Within r2SCAN+rVV10, SrGaAlSe4 (strontium gallium aluminum selenide) (space group P4/nbm, #125) (at T = 600 K) is found to have a median group velocity of heat-carrying phonons along the direction of lowest thermal conductivity of 1.3 km/s and a τ_median of heat carriers along the axis of smallest κ of 5.9 ps. Within r2SCAN, Ba2PbO3 (barium lead oxide) (space group P-1, #2) (at T = 300 K) is found to have a median group velocity of heat-carrying phonons along the direction of lowest thermal conductivity of 0.98 km/s and a τ_median of heat carriers along the axis of smallest κ of 14 ps.